{"compound": "C2LiO2Zr3", "space_group": "R-3m", "system": "wavelength: 633, thickness: 10", "method": "r2SCAN meta-GGA", "minimum ħω_p over polarizations [eV]": 0.54, "ratio of the second-largest to the largest principal plasma energy": 1, "transparency bandwidth above the lowest plasmon energy [eV]": 0.07, "reflectance (633 nm) [%]": 41, "plasmonic quality factor −ε_1/ε_2 at 633 nm": 0.00, "lightness L*": 65}